DFT results

compound, space group, system, theory, remark, result
baddeleyite-type HfO2, -, "pair made of interstitial oxygen and a tungsten-on-hafnium substitution, defect charge -1, electron spin 1/2, point symmetry ~C1", DD-PBE0 on HSE06 geometries, -, total hafnium spin population 0.02 electrons; total oxygen spin population 0.21 electrons; total tungsten spin population 0.77 electrons
ordered Hf0.5Zr0.5O2, #7, "pair made of an oxygen vacancy defect and a silicon-on-hafnium substitution, polar orthorhombic phase, alternating Hf/Zr (001) layers, charge state +1, S = 1/2, O site coordinated by 2 Hf and 2 Zr (average distance 2.19 Å), approximately C1 symmetry", DD-PBE0 on HSE06 geometries, this charge is never the stable one, total hafnium spin population 0.28 electrons; total oxygen spin population 0.30 electrons; total silicon spin population 0.00 electrons; total zirconium spin population 0.41 electrons